Calculated properties

monoclinic Li2Ga2S2TeSe (No. 5) / DFT-PBEsol / electron effective mass 0.28 m_e
rhombohedral CsSbTe2 (No. 160) / DFT-HSE06 / electron effective mass 0.16 m_e
rhombohedral BaLaScHfO6 (No. 146) / OFR2 / electron effective mass 0.68 m_e
triclinic YVS4 (No. 2) / r2SCAN+D3(BJ) (remark: doubtful) / electron effective mass 2.00 m_e
orthorhombic Li3AlP2 (No. 72) / DFT-PBEsol / electron effective mass 0.59 m_e
rhombohedral RbIrS2 (No. 166) / DFT-HSE06 / electron effective mass 0.37 m_e
Rb3TlSi2Se6 (P1) / SG4 / electron effective mass 1.44 m_e
monoclinic Mg2HfTiN4 (No. 10) / WC (remark: doubtful) / electron effective mass 0.39 m_e
CdPbBr6 (R-3) / r2SCAN+rVV10 / electron effective mass 0.25 m_e
CdHg2ZnS4 (Amm2) / DFT-PBEsol (remark: doubtful: the gap is so narrow that the bands may be inverted) / electron effective mass 0.05 m_e
orthorhombic YAlO3 (No. 74) / DFT-PBEsol / electron effective mass 0.78 m_e
trigonal RbHgBiF6 (No. 149) / DFT-PBEsol (remark: doubtful) / electron effective mass 6.31 m_e
KAlSeS (C2) / DFT-r2SCAN / electron effective mass 0.36 m_e
cubic NaSrZnBi (No. 216) / vdW-DF2 / electron effective mass 0.19 m_e
CsRbLiGaH6 (P3m1) / r2SCAN+SOC / electron effective mass 0.42 m_e
orthorhombic Na2AgP (No. 63) / rev-vdW-DF2 (remark: doubtful) / electron effective mass 0.26 m_e